DFT-HSE06 gives the $\mathrm{Ge_{Zr}}$–$\mathrm{Ge_{Zr}}$ pair in m-ZrO$_{2}$ (charge +1, spin 1/2, about Ci symmetry, nucleus: Zr with 7 O at 2.05 to 2.30 Å, 4.52 Å from the atom with the most spin, mean of 2 alike) a quadrupole coupling eQVzz/h of ⁹¹Zr of -26.9 MHz, a field-gradient asymmetry η of 0.14 and a net spin on the atom (in its Voronoi cell) of 0.000 electrons. r2SCAN on HSE06 geometries gives the $\mathrm{H_{i}}$–$\mathrm{H_{i}}$ pair in zircon (ZrSiO$_{4}$) (charge -1, spin 1/2, about C1 symmetry, nucleus: Zr with 8 O at 2.19 to 2.33 Å and 1 H at 2.31 Å, with the most spin) (remark: not checked against measurements; this charge is never the stable one) a quadrupole coupling eQVzz/h of ⁹¹Zr of -40.6 MHz. DFT-HSE06 gives the $\mathrm{N_{O}}$–$\mathrm{Sc_{Hf}}$ pair in HfZrO$_{4}$ in Pc (polar orthorhombic phase, Hf and Zr in alternate (001) planes, charge +1, spin 1/2, on the O site with 2 Hf and 1 Zr at a mean 2.11 Å, about C1 symmetry, nucleus: Zr with 6 O at 2.04 to 2.24 Å and 1 N at 2.21 Å, 2.21 Å from the atom with the most spin) a quadrupole coupling eQVzz/h of ⁹¹Zr of 25.7 MHz, a field-gradient asymmetry η of 0.58, a net spin on the atom (in its Voronoi cell) of -0.009 electrons, a net s spin on the atom (in its PAW sphere) of -0.002 electrons and a net d spin on the atom (in its PAW sphere) of -0.008 electrons. DD-PBE0 on HSE06 geometries predicts that the $\mathrm{Mg_{Hf}}$–$\mathrm{Zr_{Hf}}$ pair in monoclinic HfO$_{2}$ in P2$_{1}$/c (charge -1, spin 1/2, about C1 symmetry, nucleus: Zr with 7 O at 1.97 to 2.32 Å, part of the defect, 4.33 Å from the atom with the most spin) (remark: this charge is never the stable one) has a quadrupole coupling eQVzz/h of ⁹¹Zr of -24.5 MHz and a net spin on the atom (in its Voronoi cell) of 0.000 electrons. DD-PBE0 on HSE06 geometries predicts that the $\mathrm{Zr_{Al}}$–$\mathrm{Zr_{Al}}$ pair in alpha-Al$_{2}$O$_{3}$ (charge -1, spin 1/2, about Ci symmetry, nucleus: Zr with 6 O at 2.07 to 2.23 Å, part of the defect and with the most spin, mean of 2 alike) (remark: not checked against measurements; the sign means little, as η is near 1) has a quadrupole coupling eQVzz/h of ⁹¹Zr of 26.3 MHz.